First-principles data

Within rev-vdW-DF2 with HSE06 band edges, the Sn_In defect in InAl3As4 (space group P-43m, cubic) (chemically ordered alloy, elemental reservoirs (Δμ_i = 0 for all species)) (remark: not checked against measurements) is found to have a formation energy with Fermi level in mid gap of 0.53 eV and a most stable charge with Fermi level in mid gap of 1 e.

Cd on Al's site in Ga3AlP4 (space group P-43m) (an ordered alloy, with the pure elements as reservoirs) was studied in r2SCAN with HSE06 band edges (remark: not checked against measurements), where its formation energy with Fermi level in mid gap equals 1.57 eV and its most stable charge with Fermi level in mid gap equals -1 e.

The Mo_i defect in rhombohedral dibismuth tritelluride (space group R-3m, rhombohedral) (μ_i = μ_i(pure element) for every species) was studied in r2SCAN+rVV10 with HSE06 band edges (remark: a lower state may be missing; not checked against measurements), where its formation energy with Fermi level in mid gap equals 1.58 eV and its most stable charge with Fermi level in mid gap equals 3 e.

The Sn_Ge defect in Ge4SeS3 (space group P-1, triclinic) (ordered alloy, Wyckoff site 2i with 3 S neighbors at an average distance of 2.44 Å, chemical potentials of the pure elements) was studied in rev-vdW-DF2 with HSE06 band edges (remark: not checked against measurements), where its formation energy with Fermi level in mid gap equals -0.31 eV and its most stable charge with Fermi level in mid gap equals 0.00 e.

Within rev-vdW-DF2 with HSE06 band edges, the O_i defect in MgZn7Se8 (space group F-43m, cubic) (chemically ordered alloy, elemental reservoirs (Δμ_i = 0 for all species)) (remark: a lower state may be missing; not checked against measurements) is found to have a formation energy with Fermi level in mid gap of -0.32 eV and a most stable charge with Fermi level in mid gap of 0.00 e.

The Zn_Zr defect in hafnium zirconate (space group P2_1, monoclinic) (chemically ordered alloy, elemental reservoirs (Δμ_i = 0 for all species)) was studied in r2SCAN with HSE06 band edges (remark: not checked against measurements), where its formation energy with Fermi level in mid gap equals 7.12 eV and its most stable charge with Fermi level in mid gap equals -2 e.

Within rev-vdW-DF2 with HSE06 band edges, the Pd_i defect in zinc-blende ZnSe (μ_i = μ_i(pure element) for every species) (remark: a lower state may be missing; not checked against measurements) is found to have a formation energy with Fermi level in mid gap of 1.62 eV and a most stable charge with Fermi level in mid gap of 0.00 e.

Within rev-vdW-DF2 with HSE06 band edges, the Ta_Zr defect in zircon (ZrSiO4) (μ_i = μ_i(pure element) for every species) (remark: not checked against measurements) is found to have a formation energy with Fermi level in mid gap of 2.05 eV and a most stable charge with Fermi level in mid gap of 1 e.

Within rev-vdW-DF2 with HSE06 band edges, the Cu_Si defect in silicon carbodiimide nitride (space group Aea2, orthorhombic) (μ_i = μ_i(pure element) for every species) (remark: not checked against measurements) is found to have a formation energy with Fermi level in mid gap of 5.79 eV and a most stable charge with Fermi level in mid gap of -2 e.